[r²SCAN+rVV10 with HSE06 band edges] Pm-3m KMgF3(110) on I41/a SrAu2O4(110): valence band offset (KMgF₃ relative to SrAu₂O₄) = -3.70 eV, conduction band offset (KMgF₃ relative to SrAu₂O₄) = 2.97 eV
[r²SCAN+rVV10] SnTe(100)/CaTe(100): work of separation (WoS) = 0.718 J/m^2, d_min (film–substrate) = 3.20 Å, interface dipole potential step ΔV = 0.537 eV
[r²SCAN+rVV10 with HSE06's edges] Pt2InSn [P-6m2], partner: GaN(10-10): electron Schottky barrier in contact with GaN(101̄0) from r2SCAN+rVV10 using HSE06 band edges = 1.64 eV, r2SCAN+rVV10 p-type SBH with GaN(101̄0) using band edges from HSE06 = 1.61 eV
[r²SCAN+rVV10 with HSE06 band edges] R-3c Al2O3(01-12) on P42/mmc PtS(101): valence band offset (Al₂O₃ relative to PtS) = -2.56 eV, conduction band offset (Al₂O₃ relative to PtS) = 4.07 eV
[r²SCAN+rVV10 with HSE06 band edges] Xe(100) on top of Li₂AgSb(100): valence band offset (Xe relative to Li₂AgSb) = -5.52 eV, conduction band offset (Xe relative to Li₂AgSb) = 0.780 eV
[HSE06+SOC] InₓGa₁₋ₓAs (x = 0.6875)/AlAs₁₋ₓSbₓ (x = 0.75) heterostructure, coherently strained to (001)-oriented In₀.₆₂₅Al₀.₃₇₅As: conduction band offset (AlAs₀.₂₅Sb₀.₇₅ relative to In₀.₆₈₇₅Ga₀.₃₁₂₅As) = 1.05 eV, valence band offset (In₀.₆₈₇₅Ga₀.₃₁₂₅As relative to AlAs₀.₂₅Sb₀.₇₅) = -0.182 eV, computed bandgap of In₀.₆₈₇₅Ga₀.₃₁₂₅As = 0.464 eV, computed bandgap of AlAs₀.₂₅Sb₀.₇₅ = 1.33 eV
[r²SCAN+rVV10] ZnO(0001)A/HfSe₂(0001): work of separation (WoS) = 1.14 J/m^2, d_min (film–substrate) = 1.83 Å, interface dipole potential step ΔV = -0.554 eV
[DFT-HSE06] Tl₃Sr₂YO₈ [Pmc2₁]: computed band gap = 1.91 eV